## Gd2Cr3O12 (space group C2/c)
DFT (r2SCAN) results
density ρ: 4.96 g/cm3
signed distance to the hull of all other phases (positive above): 31 meV per atom
E_coh: 5.52 eV per atom

## In2AsP (space group #122)
hybrid DFT (HSE06) results
formation energy per atom: -0.34 eV per atom